TiV4Mo [P21/m] by DFT-r2SCAN -> average Ti Bader charge 0.91 e, average V Bader charge 0.10 e, average Mo Bader charge -1.32 e
Zr2USr3N6 [C2/m] by DFT-r2SCAN -> largest magnetic moment from the spin density integrated over an atomic sphere 0.89 μ_B
MgRu2Zn [P4mm] by DFT-r2SCAN -> density of states at the Fermi level 0.31 per eV per atom
SnMg2YN [P4/mmm] by DFT-r2SCAN -> density of states at the Fermi level 0.043 per eV per atom